Simulation summary

crystal, symmetry, system, functional, result
BaSr2Mg, P4/mmm, at the lattice parameters of BaSr2Zn, PBEsol, basal-plane ρλ 17.88 10⁻¹⁶ Ω m²; ρ_0λ along c 26.86 10⁻¹⁶ Ω m²
SrLa, P-6m2, at the lattice parameters of CaLa, r2SCAN, basal-plane ρλ 21.17 10⁻¹⁶ Ω m²; ρ_0λ along c 12.34 10⁻¹⁶ Ω m²
Y2TiNbGe2, P-4m2, -, r2SCAN, basal-plane ρλ 16.93 10⁻¹⁶ Ω m²; ρ_0λ along c 76.98 10⁻¹⁶ Ω m²
LaAu2AgGa2, P-3m1, -, PBEsol, basal-plane ρλ 10.76 10⁻¹⁶ Ω m²; ρ_0λ along c 21.24 10⁻¹⁶ Ω m²; Poisson's ratio from the Hill-averaged bulk and shear moduli 0.349; longitudinal acoustic velocity (polycrystalline average) 3.651 km/s; polycrystalline shear wave velocity 1.757 km/s; elastic Debye temperature θ_D 217.0 K
SrMgZn2, R-3m, -, r2SCAN, basal-plane ρλ 11.29 10⁻¹⁶ Ω m²; ρ_0λ along c 23.34 10⁻¹⁶ Ω m²
LuZrGe, P4/nmm, -, PBEsol, basal-plane ρλ 14.34 10⁻¹⁶ Ω m²; ρ_0λ along c 27.48 10⁻¹⁶ Ω m²; Poisson's ratio from the Hill-averaged bulk and shear moduli 0.282; longitudinal acoustic velocity (polycrystalline average) 4.219 km/s; polycrystalline shear wave velocity 2.325 km/s; elastic Debye temperature θ_D 277.8 K
YPt2Cu, I4/mmm, -, r2SCAN, basal-plane ρλ 15.08 10⁻¹⁶ Ω m²; ρ_0λ along c 14.58 10⁻¹⁶ Ω m²
WIr, I4_1/amd, -, r2SCAN, basal-plane ρλ 8.266 10⁻¹⁶ Ω m²; ρ_0λ along c 5.604 10⁻¹⁶ Ω m²